Crystal, Case, Theory, Remark, in-plane infrared intensity I_x + I_y per cell [km/mol]
α-cristobalite SiO2(101) with 4.9 single silanols per nm², "band of the rock of CH3 bonded to N (the 3rd highest in wavenumber of 3 such; 3 modes per cell) at the reacting site after the step O-Mo(NMe2)3* → O-MoH(NMe2)2* + MeN=CH2 (earlier: Mo(NMe2)4 binds at O-H and loses NMe2 as HNMe2), 1.6 nm² cell", DFT (PBEsol), "not checked against measurements; the product may have lower forms; rough, from few k-points", 10